Calculated properties

Within r2SCAN+rVV10, OsSe2Br12 (C2/m) is found to have a B/G of 2.32, a compressional wave velocity of 2.03 km s⁻¹, a sound velocity vT (shear mode) of 1.06 km s⁻¹, a mean sound speed of 1.19 km s⁻¹, a Debye temperature TD of 113 K and a minimum lattice thermal conductivity of 0.24 W/(m K).

Within r2SCAN+rVV10, C12H8Cl3NO2S (P-1) is found to have a B/G of 2.63, a compressional wave velocity of 3.11 km s⁻¹, a sound velocity vT (shear mode) of 1.56 km s⁻¹, a mean sound speed of 1.75 km s⁻¹, a Debye temperature TD of 227 K and a minimum lattice thermal conductivity of 0.66 W/(m K).

Within r2SCAN+rVV10, InTeF (P21/m) is found to have a B/G of 3.61, a compressional wave velocity of 2.43 km s⁻¹, a sound velocity vT (shear mode) of 1.09 km s⁻¹, a mean sound speed of 1.23 km s⁻¹, a Debye temperature TD of 126 K and a minimum lattice thermal conductivity of 0.30 W/(m K).

RbCeS2 (rubidium cerium sulfide) (R-3m) was studied in r2SCAN+rVV10, where its B/G equals 1.71, its compressional wave velocity equals 4.33 km s⁻¹, its sound velocity vT (shear mode) equals 2.48 km s⁻¹, its mean sound speed equals 2.76 km s⁻¹, its Debye temperature TD equals 265 K and its minimum lattice thermal conductivity equals 0.54 W/(m K).

TiVO3 (R-3) was studied in r2SCAN+U, where its B/G equals 2.13, its compressional wave velocity equals 8.15 km s⁻¹, its sound velocity vT (shear mode) equals 4.38 km s⁻¹, its mean sound speed equals 4.89 km s⁻¹, its Debye temperature TD equals 665 K and its minimum lattice thermal conductivity equals 2.0 W/(m K).

Cu2CdSiSe2S2 (Fmm2) was studied in r²SCAN, where its B/G equals 2.61, its compressional wave velocity equals 4.75 km s⁻¹, its sound velocity vT (shear mode) equals 2.39 km s⁻¹, its mean sound speed equals 2.68 km s⁻¹, its Debye temperature TD equals 291 K and its minimum lattice thermal conductivity equals 0.70 W/(m K).

Within r2SCAN+rVV10, MnH2C6O4S (C2/c) is found to have a B/G of 2.43, a compressional wave velocity of 4.08 km s⁻¹, a sound velocity vT (shear mode) of 2.10 km s⁻¹, a mean sound speed of 2.35 km s⁻¹, a Debye temperature TD of 305 K and a minimum lattice thermal conductivity of 0.87 W/(m K).

Within r²SCAN, V4NiGa (Cmmm) (remark: metallic, and in good metals electrons carry most of the heat) is found to have a B/G of 2.44, a compressional wave velocity of 6.43 km s⁻¹, a sound velocity vT (shear mode) of 3.31 km s⁻¹, a mean sound speed of 3.71 km s⁻¹, a Debye temperature TD of 472 K and a minimum lattice thermal conductivity of 1.3 W/(m K).

Within r²SCAN, Ca3ZnO4 (calcium zinc oxide) (Cmmm) is found to have a B/G of 2.18, a compressional wave velocity of 7.09 km s⁻¹, a sound velocity vT (shear mode) of 3.79 km s⁻¹, a mean sound speed of 4.23 km s⁻¹, a Debye temperature TD of 540 K and a minimum lattice thermal conductivity of 1.5 W/(m K).

Within r²SCAN, Ti2NiPd9 intermetallic (P4/mmm) (remark: metallic, and in good metals electrons carry most of the heat) is found to have a B/G of 2.55, a compressional wave velocity of 5.17 km s⁻¹, a sound velocity vT (shear mode) of 2.62 km s⁻¹, a mean sound speed of 2.94 km s⁻¹, a Debye temperature TD of 358 K and a minimum lattice thermal conductivity of 0.97 W/(m K).

CoSn3Te (cobalt tin telluride) (P2_1) was studied in r2SCAN+rVV10 (remark: metallic, and in good metals electrons carry most of the heat), where its B/G equals 1.96, its compressional wave velocity equals 3.83 km s⁻¹, its sound velocity vT (shear mode) equals 2.11 km s⁻¹, its mean sound speed equals 2.35 km s⁻¹, its Debye temperature TD equals 242 K and its minimum lattice thermal conductivity equals 0.53 W/(m K).

Cd3Tl2Sb3 (cadmium thallium antimonide) (C2/m) was studied in r2SCAN+rVV10, where its B/G equals 3.00, its compressional wave velocity equals 2.81 km s⁻¹, its sound velocity vT (shear mode) equals 1.35 km s⁻¹, its mean sound speed equals 1.52 km s⁻¹, its Debye temperature TD equals 147 K and its minimum lattice thermal conductivity equals 0.32 W/(m K).

Within r²SCAN, HfZr6Rh2 intermetallic (C2/m) (remark: metallic, and in good metals electrons carry most of the heat) is found to have a B/G of 2.79, a compressional wave velocity of 4.53 km s⁻¹, a sound velocity vT (shear mode) of 2.23 km s⁻¹, a mean sound speed of 2.51 km s⁻¹, a Debye temperature TD of 273 K and a minimum lattice thermal conductivity of 0.67 W/(m K).

Within r²SCAN, CoPd5Se (P4/mmm) (remark: metallic, and in good metals electrons carry most of the heat) is found to have a B/G of 3.04, a compressional wave velocity of 4.63 km s⁻¹, a sound velocity vT (shear mode) of 2.22 km s⁻¹, a mean sound speed of 2.49 km s⁻¹, a Debye temperature TD of 297 K and a minimum lattice thermal conductivity of 0.81 W/(m K).

Mn3S4 (manganese sulfide) (P-1) was studied in r²SCAN, where its B/G equals 1.76, its compressional wave velocity equals 5.11 km s⁻¹, its sound velocity vT (shear mode) equals 2.91 km s⁻¹, its mean sound speed equals 3.23 km s⁻¹, its Debye temperature TD equals 365 K and its minimum lattice thermal conductivity equals 0.88 W/(m K).

TiFe2Al5 (I4/mmm) was studied in r²SCAN (remark: metallic, and in good metals electrons carry most of the heat), where its B/G equals 1.59, its compressional wave velocity equals 7.27 km s⁻¹, its sound velocity vT (shear mode) equals 4.25 km s⁻¹, its mean sound speed equals 4.72 km s⁻¹, its Debye temperature TD equals 581 K and its minimum lattice thermal conductivity equals 1.5 W/(m K).

Within r²SCAN, ScCoB2 (Pnma) (remark: metallic, and in good metals electrons carry most of the heat) is found to have a B/G of 1.46, a compressional wave velocity of 8.61 km s⁻¹, a sound velocity vT (shear mode) of 5.15 km s⁻¹, a mean sound speed of 5.70 km s⁻¹, a Debye temperature TD of 787 K and a minimum lattice thermal conductivity of 2.3 W/(m K).

BaNi2Zn intermetallic (R-3m) was studied in r²SCAN (remark: metallic, and in good metals electrons carry most of the heat), where its B/G equals 2.57, its compressional wave velocity equals 3.94 km s⁻¹, its sound velocity vT (shear mode) equals 2.00 km s⁻¹, its mean sound speed equals 2.24 km s⁻¹, its Debye temperature TD equals 243 K and its minimum lattice thermal conductivity equals 0.59 W/(m K).

Within r²SCAN, Ta2Pd9Cu intermetallic (P4/mmm) (remark: metallic, and in good metals electrons carry most of the heat) is found to have a B/G of 2.31, a compressional wave velocity of 4.99 km s⁻¹, a sound velocity vT (shear mode) of 2.61 km s⁻¹, a mean sound speed of 2.92 km s⁻¹, a Debye temperature TD of 353 K and a minimum lattice thermal conductivity of 0.94 W/(m K).

Within r²SCAN, La3Ru4Ga4 intermetallic (I-43m) (remark: metallic, and in good metals electrons carry most of the heat) is found to have a B/G of 2.82, a compressional wave velocity of 4.50 km s⁻¹, a sound velocity vT (shear mode) of 2.21 km s⁻¹, a mean sound speed of 2.48 km s⁻¹, a Debye temperature TD of 269 K and a minimum lattice thermal conductivity of 0.66 W/(m K).

Mn3O5F (C2/m) was studied in r2SCAN+U, where its B/G equals 2.16, its compressional wave velocity equals 8.17 km s⁻¹, its sound velocity vT (shear mode) equals 4.38 km s⁻¹, its mean sound speed equals 4.89 km s⁻¹, its Debye temperature TD equals 680 K and its minimum lattice thermal conductivity equals 2.1 W/(m K).

Within r²SCAN, SrNb2O6 (strontium niobium oxide) (P-31m) is found to have a B/G of 2.36, a compressional wave velocity of 5.82 km s⁻¹, a sound velocity vT (shear mode) of 3.03 km s⁻¹, a mean sound speed of 3.39 km s⁻¹, a Debye temperature TD of 415 K and a minimum lattice thermal conductivity of 1.1 W/(m K).

Heusler Ru2MnSb was studied in r²SCAN (remark: metallic, and in good metals electrons carry most of the heat), where its B/G equals 1.98, its compressional wave velocity equals 5.80 km s⁻¹, its sound velocity vT (shear mode) equals 3.19 km s⁻¹, its mean sound speed equals 3.55 km s⁻¹, its Debye temperature TD equals 429 K and its minimum lattice thermal conductivity equals 1.1 W/(m K).

Y3TaO7 (P-1) was studied in r²SCAN, where its B/G equals 1.89, its compressional wave velocity equals 6.67 km s⁻¹, its sound velocity vT (shear mode) equals 3.72 km s⁻¹, its mean sound speed equals 4.14 km s⁻¹, its Debye temperature TD equals 521 K and its minimum lattice thermal conductivity equals 1.4 W/(m K).

Cs3PaPu2S6 (cesium protactinium plutonium sulfide) (C2/m) was studied in r2SCAN+rVV10 (remark: metallic, and in good metals electrons carry most of the heat), where its B/G equals 1.71, its compressional wave velocity equals 3.45 km s⁻¹, its sound velocity vT (shear mode) equals 1.98 km s⁻¹, its mean sound speed equals 2.20 km s⁻¹, its Debye temperature TD equals 211 K and its minimum lattice thermal conductivity equals 0.43 W/(m K).

Within r²SCAN, TiV2Ir9 intermetallic (P4/mmm) (remark: metallic, and in good metals electrons carry most of the heat) is found to have a B/G of 1.54, a compressional wave velocity of 5.82 km s⁻¹, a sound velocity vT (shear mode) of 3.44 km s⁻¹, a mean sound speed of 3.81 km s⁻¹, a Debye temperature TD of 471 K and a minimum lattice thermal conductivity of 1.2 W/(m K).

La2Y3Rh2 intermetallic (C2/m) was studied in r²SCAN (remark: metallic, and in good metals electrons carry most of the heat), where its B/G equals 1.98, its compressional wave velocity equals 3.43 km s⁻¹, its sound velocity vT (shear mode) equals 1.89 km s⁻¹, its mean sound speed equals 2.10 km s⁻¹, its Debye temperature TD equals 205 K and its minimum lattice thermal conductivity equals 0.43 W/(m K).

Mg4MnSe5 (magnesium manganese selenide) (Cm) was studied in r2SCAN+rVV10, where its B/G equals 3.12, its compressional wave velocity equals 4.57 km s⁻¹, its sound velocity vT (shear mode) equals 2.17 km s⁻¹, its mean sound speed equals 2.44 km s⁻¹, its Debye temperature TD equals 246 K and its minimum lattice thermal conductivity equals 0.57 W/(m K).

Within r2SCAN+rVV10, Mo2 O11 Se2 Sr1 (P-1) is found to have a B/G of 1.59, a compressional wave velocity of 4.19 km s⁻¹, a sound velocity vT (shear mode) of 2.45 km s⁻¹, a mean sound speed of 2.72 km s⁻¹, a Debye temperature TD of 332 K and a minimum lattice thermal conductivity of 0.85 W/(m K).

Ca4As3 (calcium arsenide) (I-43d) was studied in r2SCAN+rVV10 (remark: metallic, and in good metals electrons carry most of the heat), where its B/G equals 1.88, its compressional wave velocity equals 4.86 km s⁻¹, its sound velocity vT (shear mode) equals 2.71 km s⁻¹, its mean sound speed equals 3.02 km s⁻¹, its Debye temperature TD equals 307 K and its minimum lattice thermal conductivity equals 0.67 W/(m K).

baghdadite (Ca3ZrSi2O9) was studied in r²SCAN, where its B/G equals 1.97, its compressional wave velocity equals 7.38 km s⁻¹, its sound velocity vT (shear mode) equals 4.06 km s⁻¹, its mean sound speed equals 4.53 km s⁻¹, its Debye temperature TD equals 573 K and its minimum lattice thermal conductivity equals 1.6 W/(m K).

Within r2SCAN+rVV10, C5H9Al3FN2O12P3 (P-1) is found to have a B/G of 2.17, a compressional wave velocity of 5.47 km s⁻¹, a sound velocity vT (shear mode) of 2.92 km s⁻¹, a mean sound speed of 3.26 km s⁻¹, a Debye temperature TD of 442 K and a minimum lattice thermal conductivity of 1.3 W/(m K).